Compound; Space group; Theory; Mean atomic volume [Å³ per atom]
CoTiZr; P4/nmm; r2SCAN meta-GGA; 16.8